compound  system  theory  shortest C-Rh distance (adsorbate C, surface Rh) [Å]  shortest O-Rh distance (adsorbate O, surface Rh) [Å]  largest C-C bond length inside the adsorbate [Å]  maximum C-O bond length within the adsorbate [Å]
CH2C(O)CHC(CH)O adsorbed on N-precovered Rh(111) with 4.0 N atoms per nm²  in-plane cell area 1.01 nm²  rev-vdW-DF2  2.02  2.04  1.51  1.31